2H-ZnS, vanadium substituting for zinc, 1 in 24
functional: revM06
remark: doubtful
calculated widest band gap in the vicinity of the Fermi level: 3.887 eV
experiment: undoped ZnS (2H, P63mc): band gap = 3.91 eV (2 K, gap at Gamma)

Sb2Se2Te (R3m), zinc substituting for antimony (Zn_Sb) (next to 3 Se and 3 Te), 1 in 14
functional: HSE06+D3(BJ)
calculated widest band gap in the vicinity of the Fermi level: 0.524 eV
calculated highest occupied to lowest unoccupied eigenvalue gap: 0.000 eV